Simulation summary

We ran r2SCAN on SnTaF6 in No. 225 (using the FeTaF6 cell parameters) and found that its computed E_g is 0.0 eV.